Calculated properties

Formula & Symmetry & Functional & Result & experiment \\
\hline
GaB$_{7}$N$_{4}$Sb$_{4}$ & Pmm2, #25 & rev-vdW-DF2 & ρ 4.254 g/cm3; average nearest-neighbor distance 1.670 Å; cell parameter a 6.412 Å; b-axis length 7.068 Å; unit-cell edge length c 5.930 Å; mean distance between the antimony site and the 3 closest atoms 2.387 Å & - \\
V2NbCN2 & Pm & PBEsol & ρ 6.447 g/cm3; average nearest-neighbor distance 1.956 Å; cell parameter a 4.961 Å; b-axis length 2.785 Å; unit-cell edge length c 5.029 Å; β (conventional cell) 119.5 degrees & - \\
TaY$_{3}$O$_{7}$ & Cmme, #67 & PBEsol & ρ 6.653 g/cm3; average nearest-neighbor distance 2.129 Å; cell parameter a 7.361 Å; b-axis length 14.32 Å; unit-cell edge length c 5.301 Å; shortest Ta–X distance (X any atom) 2.134 Å & - \\
rock-salt GaN & - & PBE & ρ 7.149 g/cm3; average nearest-neighbor distance 2.134 Å; cell parameter a 4.269 Å; shortest Ga–X distance (X any atom) 2.134 Å & GaN (wurtzite, P63mc): density = 6.095 g/cm³ (300 K) \\
NaLiSbNbS$_{6}$ & R3, #146 & PBE & ρ 2.850 g/cm3; average nearest-neighbor distance 2.486 Å; cell parameter a 6.367 Å; unit-cell edge length c 21.76 Å; mean distance between the antimony site and the 3 closest atoms 2.469 Å & - \\
Ni$_{2}$PdTiSi$_{8}$ & Cmmm, #65 & PBEsol & ρ 4.735 g/cm3; average nearest-neighbor distance 2.370 Å; cell parameter a 7.272 Å; b-axis length 13.11 Å; unit-cell edge length c 3.653 Å; mean distance between the palladium site and the 8 closest atoms 2.589 Å & - \\
ordered Cd$_{0.25}$Zn$_{0.75}$S$_{0.5}$Se$_{0.5}$ & P3m1, #156 & PBE & ρ 4.740 g/cm3; average nearest-neighbor distance 2.441 Å; cell parameter a 4.015 Å; unit-cell edge length c 13.32 Å; mean distance between the cadmium site and the 4 closest atoms 2.589 Å & - \\
NiPtFe$_{2}$ & R3m, #160 & PBEsol & ρ 12.27 g/cm3; average nearest-neighbor distance 2.509 Å; cell parameter a 2.618 Å; unit-cell edge length c 24.98 Å; mean distance between the iron site and the 12 closest atoms 2.582 Å & - \\
Ti$_{2}$TaC$_{2}$N & P-3m1, #164 & PBEsol & ρ 8.630 g/cm3; average nearest-neighbor distance 2.150 Å; cell parameter a 3.060 Å; unit-cell edge length c 7.468 Å; mean distance between the tantalum site and the 6 closest atoms 2.196 Å & - \\
MoV$_{3}$O$_{6}$ & R3, #146 & PBEsol & ρ 5.918 g/cm3; average nearest-neighbor distance 1.949 Å; cell parameter a 4.756 Å; unit-cell edge length c 14.82 Å; mean distance between the vanadium site and the 6 closest atoms 1.990 Å & - \\
ordered Hf$_{0.5}$Ti$_{0.5}$Si & Pmc2$_{1}$, #26 & PBEsol & ρ 7.479 g/cm3; average nearest-neighbor distance 2.517 Å; cell parameter a 3.690 Å; b-axis length 5.097 Å; unit-cell edge length c 6.669 Å; mean distance between the hafnium site and the 7 closest atoms 2.680 Å & - \\
MoVTe$_{4}$ & P-6m2, #187 & rev-vdW-DF2 & ρ 7.226 g/cm3; average nearest-neighbor distance 2.716 Å; cell parameter a 3.559 Å; unit-cell edge length c 13.77 Å; mean distance between the vanadium site and the 6 closest atoms 2.698 Å & - \\